First-principles data

Task: estimate the HSE06-D3(BJ)//r2SCAN+rVV10 result for the reaction SiPh(OMe)3 → SiPh(OMe)2* + OMe* (SiPh(OMe)3 = trimethoxy(phenyl)silane) on amorphous HfO2 with 6.7 OH per nm² (1.19 nm² cell) (remark: r2SCAN+rVV10 missed its lab check on barriers; a lower path may exist; a proton moves first, over the path's highest saddle; one patch of a glass that a learned potential made).
Answer: transition-state energy of a proton's move on adsorption (relative to the separated reactants) -1.29 eV